Calculated properties

scheelite-type scandium vanadate, (101) surface plane, thickness t = 13.2 Å by DFT-HSE06 => surface energy 0.75 J/m2